First-principles data

When gaseous LuH3 (name: lutetium trihydride) is calculated with ωB97X-D3(BJ), the Lu-H distance (center to ligand) is 1.946 Å and the H-Lu-H angle is 120 degrees.